{"formula": "unpassivated diamond (100) 2×1 with symmetric dimers", "case": "Si atom (in SiH3; bonded to 3 H, and to C of the surface) of reacted SiH4 (split into SiH3 (on C) and H (on C)), coverage 0.99 × 10¹⁴ cm⁻²", "xc": "r2SCAN on r2SCAN+rVV10 geometries", "remark": "other products may be lower", "Bader atomic charge q(Si) in the electronic ground state [e]": 2.61, "Bader charge of Si with the core hole (hole charge included) [e]": 1.66, "change in adsorbate Bader electron population from the ground state to the core-hole state (overestimates electron transfer)": 0.70}